Simulation summary

herzenbergite (SnS) by HSE06 → computed band gap 1.18 eV [experiment: band gap = 1.1 eV (orthorhombic, approximate)]
SrMn(CO3)2 (P-1) by r2SCAN+U (remark: without LO-TO splitting) → top optical phonon 1536 cm⁻¹
trigonal MgCdZnAsP (P3m1, no. 156) by r2SCAN+rVV10 → energy of formation -0.37 eV per atom
monoclinic Ir$_2$Sb$_5$As (C2/m, no. 12) by r2SCAN → bulk modulus 112 GPa